amorphous SiO2 with 4.1×10¹⁴ OH/cm², dichlorobis(cyclopentadienyl)hafnium adsorbed on a full inhibitor layer of bis(dimethylamino)dimethylsilane (bound by SiMe2(NMe2)2 + H* → SiC4H12N* + C2H7N; 2.1 per nm²), less one molecule per cell,, surface cell area 1.45 nm²
functional: HSE06-D3(BJ)//r²SCAN+rVV10
remark: not checked against measurements; one patch of a glass that a learned potential made; the reference layer relaxed to a lower form; the slab has a lower form
molecular adsorption energy (negative if bound): -0.99 eV

amorphous InGaZnO_x (In/Ga/Zn molar ratio 2/1/1), Zn atom (with a share of the trapped electrons; neighbours O at 1.88, 2.04 and 2.25 Å; nearest metal In at 2.86 Å; 1.59 Å from the defect) at an O vacancy (charge 0; the missing O was bonded to 2 In and 2 Zn; nearest metals Zn at 1.6 Å, In at 1.9 Å, In at 2.2 Å, Zn at 2.4 Å and In at 3.5 Å)
functional: DFT-r2SCAN
remark: not checked against measurements; a learned potential made the glass; with the core hole its sign may differ
initial-state Zn 1s core-level binding energy shift relative to the Zn average in the defect-free film: 1.15 eV
initial-state Zn 1s core-level binding energy shift relative to the same atom in the defect-free structure: 1.25 eV